Crystal & Symmetry & Case & Functional & Remark & Result & measured \\
\hline
yttrium lutetium tantalum oxide (YLuTa$_{2}$O$_{8}$) & C2, #5 & - & MACE-MPA-0 (machine-learned potential) & - & mean atomic volume 12.3 Å^3/atom & - \\
intermetallic TaRh & Pnma, #62 & - & r2SCAN+SOC & - & mean atomic volume 15.9 Å^3/atom & - \\
lead tin telluride (Pb$_{4}$SnTe$_{5}$) & R$\bar{3}$m, #166 & - & optB86b-vdW & - & theoretical bandgap energy 0.63 eV & Pb0.8Sn0.2Te (alloy, Fm-3m): band gap 0.21 eV (300 K, p-type, near-surface region, from extrapolation of capacitance curve, electrolyte capacitance-voltage) \\
potassium aluminum sulfide (KAlS$_{3}$) & Cmc2$_{1}$, #36 & - & DFT (r2SCAN) & - & formation energy from the elements -0.90 eV/atom & - \\
intermetallic Sc$_{4}$HfTiIn$_{6}$ & I4/mmm, #139 & - & N12 & doubtful & formation energy from the elements -0.36 eV/atom & - \\
ordered Mg$_{0.5}$Hg$_{0.5}$S & P$\bar{4}$m2, #115 & - & PET-OMAD-S (machine-learned potential) & - & B$_{0}$ 57 GPa & - \\
strontium iridium fluoride (SrIrF$_{6}$) & R$\bar{3}$, #148 & - & HISS & - & mean atomic volume 19.8 Å^3/atom & - \\
Ba2Sr4ZrO8 & I4/mmm & - & DFT (PBEsol) & - & mean atomic volume 18.2 Å^3/atom & - \\
RbH$_{2}$PO$_{3}$S & Cm, #8 & - & DFT (PBEsol) & - & G$_{Hill}$ 14.30 GPa; Hill Young's modulus E$_{H}$ 36.01 GPa; Poisson's ratio (Voigt–Reuss–Hill average) 0.259; aggregate compressional wave velocity V$_{P}$ 4.009 km/s; shear sound speed (polycrystalline) 2.287 km/s & - \\
Ga5P3Sb2 & R3m & +1.6% uniaxial strain along [11-20] & SevenNet-0 (machine-learned potential) & - & mean atomic volume 24.0 Å^3/atom & - \\
intermetallic YZr$_{3}$Co$_{6}$Al$_{2}$ & R3m, #160 & - & r2SCAN+rVV10 & - & mean atomic volume 14.4 Å^3/atom & - \\
intermetallic Hf$_{3}$Ru$_{6}$InGa$_{2}$ & Immm, #71 & - & DFT (PBEsol) & - & theoretical bandgap energy 0.00 eV & - \\
ordered Mg$_{0.2}$Zn$_{0.8}$Te & I$\bar{4}$, #82 & - & PET-OMAD-S (machine-learned potential) & - & G$_{Hill}$ 20.31 GPa; Hill Young's modulus E$_{H}$ 53.04 GPa; elastic stiffness coefficient c$_{11}$ 67.44 GPa; elastic stiffness coefficient c$_{12}$ 31.72 GPa; elastic stiffness coefficient c$_{13}$ 37.05 GPa; elastic stiffness coefficient c$_{33}$ 63.48 GPa & - \\
CdAl$_{4}$Sb$_{4}$S & R3m, #160 & - & PET-OMat-S (machine-learned potential) & - & mean atomic volume 29.4 Å^3/atom & - \\
magnesium copper hafnium telluride (MgCu$_{2}$HfTe$_{4}$) & I$\bar{4}$2m, #121 & biaxial ε$_{∥}$ = -1%, (001) plane & DFT (r2SCAN) & - & strain-induced change in total energy 0.974 meV per atom; mean in-plane stress (negative in compression) -0.526 GPa & - \\
intermetallic MgGa$_{2}$ & Fd$\bar{3}$m, #227 & - & DFT (PBEsol) & - & electronic density of states near the Fermi level (within about 0.2 eV) 0.384 states/eV per atom & - \\